When the barium tantalum titanium oxide Ba3TaTi2O9 in P4/mmm, tetragonal ([100], [001] shear strain component = +1.12%) is calculated with r²SCAN, the mean distance to the nearest neighbour is 2.153 Å, the shortest distance from Ba to its first shell of neighbours is 2.752 Å and the longest distance from Ba to its first shell of neighbours is 2.980 Å.

We ran GGA-PBEsol on ZrCrO5 in Pm (on the lattice of ZrMoO5) (remark: doubtful) and found that its mean distance to the nearest neighbour is 1.821 Å and its mean distance from the Cr site to its 6 nearest neighbours is 1.893 Å.

We ran GGA-PBEsol on an atomically thin sheet of ZrTiNTe2 (both in-plane lattice constants changed by +0.75%) and found that its mean distance to the nearest neighbour is 2.476 Å, its height between the outermost atoms is 6.340 Å, its shortest distance from Te to its first shell of neighbours is 2.795 Å and its longest distance from Te to its first shell of neighbours is 2.934 Å.

We ran r²SCAN on Ni3Pb2S2 in R-3m (+2% biaxial strain in the (0001) plane, other dimensions held) and found that its mean distance to the nearest neighbour is 2.361 Å, its shortest distance from S to its first shell of neighbours is 2.169 Å and its longest distance from S to its first shell of neighbours is 2.169 Å.

We ran GGA-PBE on a sheet of PbSe and found that its mean distance to the nearest neighbour is 2.828 Å, its height between the outermost atoms is 2.889 Å, its lattice constant a is 4.409 Å and its mean distance from the Pb site to its 5 nearest neighbours is 3.060 Å.

We ran GGA-PBE on ZrNbTi2O8 in C222 (+2.4% biaxial strain in the (010) plane, other dimensions held) and found that its mean distance to the nearest neighbour is 2.033 Å, its shortest distance from Zr to its first shell of neighbours is 2.114 Å and its longest distance from Zr to its first shell of neighbours is 2.127 Å.

We ran r²SCAN on the titanium niobium aluminum carbide TiNbAlC in P-3m1, trigonal (+3.6% axial strain along [0001] at fixed cross-section) and found that its mean distance to the nearest neighbour is 2.354 Å, its shortest distance from Ti to its first shell of neighbours is 2.124 Å and its longest distance from Ti to its first shell of neighbours is 2.124 Å.

When CrPAs in C2/m, monoclinic ([010], [001] shear strain component = +4.5%) is calculated with GGA-PBEsol, the mean distance to the nearest neighbour is 2.337 Å, the shortest distance from As to its first shell of neighbours is 2.438 Å and the longest distance from As to its first shell of neighbours is 2.807 Å.

When ReMoS3Se in P3m1, trigonal ((0001) plane strained biaxially by +3%, remaining dimensions unchanged) is calculated with PBE+D3(BJ), the mean distance to the nearest neighbour is 2.430 Å, the shortest distance from S to its first shell of neighbours is 2.373 Å and the longest distance from S to its first shell of neighbours is 2.423 Å.

When stannite Cu2ZnGeSe4 in I-42m (+3% biaxial strain in the (001) plane, other dimensions held) is calculated with GGA-PBEsol, the mean distance to the nearest neighbour is 2.436 Å, the shortest distance from Ge to its first shell of neighbours is 2.466 Å and the longest distance from Ge to its first shell of neighbours is 2.466 Å.

We ran GGA-PBE on CdMg2SbCl3 in P4/mmm, tetragonal (in the unit cell of Mg2CdAsCl3) and found that its mean distance to the nearest neighbour is 2.665 Å and its mean distance from the Sb site to its 6 nearest neighbours is 2.715 Å.

When Ge3C2 in Cm (+1.5% biaxial strain in the (001) plane, other dimensions held) is calculated with GGA-PBE, the mean distance to the nearest neighbour is 1.960 Å, the shortest distance from C to its first shell of neighbours is 1.500 Å and the longest distance from C to its first shell of neighbours is 2.427 Å.